First-principles data

[transition-state theory on RPBE with r²SCAN+rVV10's prefactor] Pt adatom on Cu(100) (remark: the same calculation in r2SCAN+rVV10 missed its lab check on barriers): rate constant k_hop(25 °C) per path, easiest direction = 0.00095 s⁻¹, rate constant k_hop(100 °C) per path, easiest direction = 1.2 s⁻¹, rate constant k_hop(250 °C) per path, easiest direction = 4100 s⁻¹, rate constant k_hop(400 °C) per path, easiest direction = 370000 s⁻¹
[transition-state theory on r²SCAN+rVV10] a single W adatom on one layer of pseudomorphic Pt on Ru(0001) (remark: not checked against measurements; the added element's arrangement is assumed; the prefactor is assumed, and may be tenfold off): rate constant k_hop(25 °C) per path, easiest direction = 7.8e+07 s⁻¹, rate constant k_hop(100 °C) per path, easiest direction = 9.4e+08 s⁻¹, rate constant k_hop(250 °C) per path, easiest direction = 1.8e+10 s⁻¹, rate constant k_hop(400 °C) per path, easiest direction = 9.5e+10 s⁻¹